| crystal | symmetry | system | theory | remark | result |
|---|---|---|---|---|---|
| hydroxylated (001) surface of anatase TiO2 with 4.7 terminal OH groups per nm² | - | Cl atom (bonded to Si, and to Ti of the surface) of intact adsorbed SiH2Cl2, 0.78 nm⁻² coverage | PBEsol ΔSCF on r2SCAN+rVV10 geometries | not checked against measurements; the real surface's full reconstruction is left out; partly dissociated, with a bond stretched by over 18% | Cl 2p3/2 binding energy minus that of Cl bonded to Si in gaseous SiH2Cl2 -2.31 eV |
| magnesium monoxide (MgO) | Fm-3m, no. 225 | zinc interstitial, charge state q = 0 | PBEsol (partly with r2SCAN force constants) + T-matrix and Boltzmann transport | the same calculation in r2SCAN missed its lab check | n_defect for a 10% reduction in κL at 300 K 9.7e+18 cm^-3; n_defect for a 50% reduction in κL at 300 K 1.3e+20 cm^-3 |
| chlorine-terminated (101) surface of α-cristobalite SiO2 with 4.9 Cl atoms/nm² | - | reacted AlMe2Cl (split into CH3AlCl2 (with Cl from the slab, on Cl) and CH3 (on Si)), 0.61 nm⁻² coverage | r2SCAN on r2SCAN+rVV10 geometries | other products may be lower | vacuum level (VL) shift due to the adsorbate, referenced to the adsorbate-free surface 0.28 eV |
| O dangling bond (backed by two Al) near the interface of amorphous Al2O3 on monolayer MoS2 | - | 2.1 Å into the amorphous Al2O3 from interface 2, total charge 0, reaction: O-H → bare O + H on a nearby anion | HSE06+D3(BJ) + transition-state theory with a kT/h prefactor | one path at one site in one model; not checked against measurements | log10(kf/s⁻¹) with zero-point energy correction at 125 °C -3.6; log10(kf/s⁻¹) with zero-point energy correction at 400 °C 3.4; common logarithm of the zero-point-corrected back-reaction rate in s⁻¹ at 125 °C 9.3; common logarithm of the zero-point-corrected back-reaction rate in s⁻¹ at 400 °C 11.0 |
| amorphous oxide with a metal composition of In:Ga:Zn = 3:1:2 | - | Ga atom (bonded to 4 O; 3.94 Å from the defect) at interstitial H (charge -1; as a hydroxyl; nearest metals Ga at 2.4 Å, Ga at 2.5 Å, In at 2.6 Å, In at 2.7 Å and Zn at 3.2 Å) | DFT (r2SCAN) | not checked against measurements; a learned potential made the glass; it may ionize in a larger cell; metals trap two of the electrons, and in HSE06 such forms are almost never as stable as charge +1; without the cell's charged background, about 0.2 eV higher per unit of positive charge; with the core hole its sign may differ | initial-state Ga 1s binding energy relative to the average for gallium in the defect-free film -0.06 eV; Ga 1s BE shift (initial state only, same atom, defective minus pristine) -0.05 eV |
| hexagonal germanium oxide | - | hydrogen interstitial adjacent to a germanium vacancy, charge -3, C1 symmetry, local vibrational mode: the 2nd highest of 3, a bend or wag of H across its bond to O | HSE06 at r2SCAN's lattice | - | harmonic frequency calculated in the 72-atom host supercell with one k-point 1316 1/cm |
| the product complex of the gas-phase protolysis NbCp(CO)4 + CH3OH → Nb(CH3O)(CO)4 + CpH | - | singlet | ωB97X-D3(BJ) | - | ΔS(298 K, 1 bar) relative to separated reactants -163.6 J/(mol K); Hirshfeld partial charge summed over the first reactant's atoms 0.28 e |
| elemental silicon-I | - | magnesium interstitial, charge +1, spin 1/2, about Td symmetry, nucleus: Si with 4 Si at 2.34 to 2.44 Å and 1 Mg at 2.50 Å, 2.5 Å from the atom with the most spin, mean of 4 alike | PBEsol on HSE06 geometries | probably depends on the cell's size; sensitive to the k-mesh; the isotropic part lacks core polarization | isotropic part of the ²⁹Si hyperfine tensor -28.1 MHz; anisotropic HF interaction constant b for ²⁹Si (defined by A∥ = a + 2b) 0.08 MHz |
| reaction RuF5(g) + 5/2 H2O(g) → Ru(s) + 5/4 O2(g) + 5 HF(g) | - | - | CCSD(T) with measured sublimation enthalpies | - | ΔHr at 298 K 0.16 eV |
| amorphous In-Ga-Zn oxide (In:Ga:Zn = 1:4:1) | - | O atom (bonded to 1 In, 2 Ga and 1 Zn; 3.81 Å from the defect) at interstitial H (charge -1; as a hydroxyl; nearest metals Ga at 2.3 Å, Ga at 2.4 Å, Ga at 2.6 Å, Ga at 2.7 Å and Ga at 2.8 Å) | HSE06 on r2SCAN geometries | such values missed their lab check; a learned potential made the glass; metals trap two of the electrons, and in HSE06 such forms are almost never as stable as charge +1; includes a lasting rearrangement of the glass | oxygen-17 quadrupolar coupling C_Q 3.20 MHz |
| aluminium nitride (AlN) | P63mc, no. 186 | (10-10) cleavage with C replacing Al atoms at the fracture plane, wurtzite, 1.62 C atoms/nm² (1 per 4 primitive surface cells), charge-neutral supercell, cleaved across an interlayer spacing of 1.79 Å, both faces terminated by Al and N | DFT (r2SCAN) | - | cohesive stress at a rigid separation of 0.25 Å 40.1 GPa; cohesive stress at a rigid separation of 0.41 Å 46.3 GPa; cohesive stress at a rigid separation of 0.45 Å 46.4 GPa; cohesive stress at a rigid separation of 0.65 Å 38.6 GPa; cohesive stress at a rigid separation of 0.9 Å 30.3 GPa; cohesive stress at a rigid separation of 1.4 Å 17.3 GPa |
| non-crystalline In-Ga oxide of metal composition In:Ga = 1:2 | - | H atom (neighbours Ga at 1.68 Å (which has 4 O), In at 1.92 Å (5 O); nearest O at 2.38 and 2.49 Å; H at 2.04 Å) at an O vacancy holding two H (charge 0; as two H on metals; the missing O was bonded to 1 In and 2 Ga; nearest metals Ga at 2.0 Å, Ga at 2.2 Å, In at 2.3 Å, Ga at 2.8 Å and Ga at 3.5 Å) | LAK on r2SCAN geometries | such values missed their lab check, which had only other elements; a learned potential made the glass | electric quadrupole coupling constant C_Q of the ²H nucleus 0.073 MHz; EFG asymmetry parameter η 0.20 |